DFT results

Hf3Co3Ga (Cmcm, No. 63), Si incorporated on the Ga sublattice, 1 in every 6 substituted by GGA-PBEsol -> density of states N(E) averaged over approximately EF ± 0.4 eV 0.841 states/eV per atom
Ta2PdSe6 (C2/m, No. 12), neutral Ta-on-Pd antisite, simulation box of 45 atoms by r2SCAN+rVV10 -> density of states N(E) averaged over approximately EF ± 0.4 eV 0.230 states/eV per atom
Ta4Cr3 (Cmmm, No. 65) by HISS -> density of states N(E) averaged over approximately EF ± 0.4 eV 0.520 states/eV per atom
Rh2Pd (I4/mmm, No. 139), Ru incorporated on the Rh sublattice, 1 in every 18 substituted by OFR2 -> density of states N(E) averaged over approximately EF ± 0.4 eV 1.570 states/eV per atom
CaCu4In (F-43m, No. 216), neutral missing In atom, simulation box of 24 atoms by r2SCAN+SOC -> density of states N(E) averaged over approximately EF ± 0.4 eV 0.397 states/eV per atom
Ti4Nb3Pd (Pmmm, No. 47) by r2SCAN+D3(BJ) -> density of states N(E) averaged over approximately EF ± 0.4 eV 1.389 states/eV per atom
1T-TiTe2 (P-3m1), Zn substituting for Ti, 1 in 9 by DFT-LDA -> density of states N(E) averaged over approximately EF ± 0.4 eV 0.512 states/eV per atom
Rh4CuNi3Al4 (Amm2, No. 38) by r²SCAN -> density of states N(E) averaged over approximately EF ± 0.4 eV 0.609 states/eV per atom, ΔH_mix relative to RhCuAl (Fmmm) and RhNiAl (Fmmm) 10.43 meV per atom
ordered PdSe1.5S0.5 (P-3m1, No. 164) by HSE06+D3(BJ) -> density of states N(E) averaged over approximately EF ± 0.4 eV 0.271 states/eV per atom, ΔH_mix relative to PdSe2 (P-3m1) and PdS2 (P-3m1) 4.418 meV per atom
Co11IrPd12 (P3m1, No. 156) by BEEF-vdW -> density of states N(E) averaged over approximately EF ± 0.4 eV 1.096 states/eV per atom, spin polarization ratio near the Fermi energy -59.96 %, largest atomic spin magnetic moment 1.981 μ_B
YScInAl (P4mm, No. 99), neutral Y-on-In antisite, simulation box of 32 atoms by HSE03 -> density of states N(E) averaged over approximately EF ± 0.4 eV 0.602 states/eV per atom
YPt2Ge (P63/mmc, No. 194), Pd incorporated on the Pt sublattice, 1 in every 16 substituted by r²SCAN -> density of states N(E) averaged over approximately EF ± 0.4 eV 0.369 states/eV per atom
Zr3MoHf2Ta2C4N4 (C2/m) by r²SCAN -> density of states N(E) averaged over approximately EF ± 0.4 eV 0.299 states/eV per atom
Nb5W2Mo5 (C2/m, No. 12), vanadium incorporated on the Nb sublattice (next to 6 Mo, 6 Nb and 2 W), 1 in every 15 substituted by GGA-PBEsol -> density of states N(E) averaged over approximately EF ± 0.4 eV 0.609 states/eV per atom
MgAlB4 (P6/mmm, No. 191), Tl incorporated on the Al sublattice, 1 in every 4 substituted by HSE -> density of states N(E) averaged over approximately EF ± 0.4 eV 0.099 states/eV per atom
CaCo2BP (I4mm) by HSE -> density of states N(E) averaged over approximately EF ± 0.4 eV 0.218 states/eV per atom
MoRh3Al2 (P4/mmm, No. 123), Cu incorporated on the Rh sublattice (13-fold site), 1 in every 12 substituted by WC -> density of states N(E) averaged over approximately EF ± 0.4 eV 0.451 states/eV per atom
TaSnS4 (C2/m, No. 12) by r2SCAN+D3(BJ) -> density of states N(E) averaged over approximately EF ± 0.4 eV 0.311 states/eV per atom
Hf5C3Sn2 (C2/m, No. 12), P incorporated on the C sublattice (site 2 of 2), 1 in every 9 substituted by HSE -> density of states N(E) averaged over approximately EF ± 0.4 eV 0.261 states/eV per atom
Y3MnAl3Si2 (P-62m, No. 189), Sc incorporated on the Y sublattice, 1 in every 9 substituted by SCAN+rVV10 (remark: not the ground state) -> density of states N(E) averaged over approximately EF ± 0.4 eV 0.410 states/eV per atom, spin polarization ratio near the Fermi energy -17.53 %, cell spin magnetic moment 7.232 μ_B, largest atomic spin magnetic moment 2.985 μ_B
SrRuAgP (P4/nmm), neutral Ru vacancy, 32-atom cell by GGA-PBEsol -> density of states N(E) averaged over approximately EF ± 0.4 eV 0.462 states/eV per atom
Ca3Cu2O4Br2 (I4/mmm, No. 139) by r2SCAN+rVV10 -> density of states N(E) averaged over approximately EF ± 0.4 eV 0.140 states/eV per atom
Co3AuSb12 (R-3), neutral Co-on-Sb antisite (next to 2 Co), 32-atom cell by vdW-DF-cx -> density of states N(E) averaged over approximately EF ± 0.4 eV 0.446 states/eV per atom, spin polarization ratio near the Fermi energy -13.80 %, cell spin magnetic moment 2.26 μ_B, largest atomic spin magnetic moment 1.691 μ_B
ordered Hf0.25Zr0.75N (P-6m2, No. 187), Nb incorporated on the Hf sublattice, 1 in every 4 substituted by BEEF-vdW -> density of states N(E) averaged over approximately EF ± 0.4 eV 0.298 states/eV per atom